1. rhombohedral NaNbN2 (R3): HSE06 calculated VBM–CBM gap 3.3 eV